Simulation summary

With PBEsol, we obtain for F diffusion along the coincidence interface of Rh(111) with bcc Ta(110) (6:5 coincidence cell, rotation angle 19.5°, Ta strained by -0.4% and -2.4%) (remark: the same calculation in r2SCAN missed its lab check; an idealized interface; the defect probably lies lower away from the interface) an energy barrier for interstitial fluorine migration parallel to [-101] of 0.01 eV and an energy barrier for interstitial fluorine migration parallel to [1-21] of 2.52 eV.